Formula & Symmetry & Method & Result \\
\hline
FrPbCl$_3$ & P4/mbm, no. 127 & r²SCAN+rVV10 & conduction-band effective mass 0.31 m_0 \\
RbCrP2Se3S4 & C2 & r²SCAN+rVV10 shifted to the HSE06 gap & n$_c$(589 nm) 2.32; index of refraction for b-polarized light (589 nm) 2.61; index of refraction for 589 nm light polarized perpendicular to the bc-plane 2.62 \\